compound & space group & functional & figure of merit zT at 900 K and optimal electron doping, with κl scaled from its 300 K value \\
\hline
MgZnSeS & No. 156 & derived from AMSET without the carriers' screening of phonons (r2SCAN's bands fitted to HSE06's, with spin-orbit coupling), and from the phonons' Boltzmann equation (r2SCAN) & 0.073 \\
LuSnSbO₆ & No. 149 & derived from AMSET without the carriers' screening of phonons (r2SCAN's bands fitted to HSE06's, with spin-orbit coupling), and from the phonons' Boltzmann equation (r2SCAN) & 0.0398 \\
Cu₂AlBS₄ & No. 82 & derived from AMSET without the carriers' screening of phonons (r2SCAN's bands fitted to HSE06's, with spin-orbit coupling), and from the phonons' Boltzmann equation (r2SCAN) & 0.497 \\
MgSb2O4 & P42/mbc & derived from AMSET without the carriers' screening of phonons (r2SCAN's bands fitted to HSE06's, with spin-orbit coupling), and from the phonons' Boltzmann equation (r2SCAN) & 0.208 \\
Ba₃Sn₂O₇ & No. 139 & derived from AMSET without the carriers' screening of phonons (r2SCAN's bands fitted to HSE06's, with spin-orbit coupling), and from the phonons' Boltzmann equation (r2SCAN) & 0.1 \\